First-principles data

4H-SiC, As–Ge complex (AsSi–GeSi); r²SCAN; energy of the lowest-lying structure found with net charge +1 and pair distance 4.36 Å, referenced to the closest pair: -0.01 eV
wurtzite GaN (space group P63mc), In on Ga's site next to P on N's site; r²SCAN; energy of the lowest-lying structure found with net charge 0 and pair distance 3.23 Å, referenced to the closest pair: -0.55 eV; energy of the lowest-lying structure found with net charge 0 and pair distance 3.73 Å, referenced to the closest pair: -0.36 eV; energy of the lowest-lying structure found with net charge 0 and pair distance 3.74 Å, referenced to the closest pair: -0.31 eV; energy of the lowest-lying structure found with net charge 0 and pair distance 4.54 Å, referenced to the closest pair: -0.19 eV
ZnO, F–Na complex (FO–NaZn); r²SCAN; energy of the lowest-lying structure found with net charge 0 and pair distance 3.23 Å, referenced to the closest pair: 0.52 eV; energy of the lowest-lying structure found with net charge 0 and pair distance 3.79 Å, referenced to the closest pair: 0.55 eV; energy of the lowest-lying structure found with net charge 0 and pair distance 4.57 Å, referenced to the closest pair: 0.54 eV
monoclinic HfO2 (space group P2_1/c), C–Ti complex (CO–TiHf); r²SCAN; energy of the lowest-lying structure found with net charge -2 and pair distance 4.6 Å, referenced to the closest pair: 0.65 eV; energy of the lowest-lying structure found with net charge -2 and pair distance 4.92 Å, referenced to the closest pair: 0.62 eV
AlN, Ge–Ge complex (GeAl–GeAl); r²SCAN; energy of the lowest-lying structure found with net charge +2 and pair distance 4.37 Å, referenced to the closest pair: -0.20 eV
InP, C–Zn complex (CP–ZnIn); r²SCAN; energy of the lowest-lying structure found with net charge -2 and pair distance 4.9 Å, referenced to the closest pair: -0.31 eV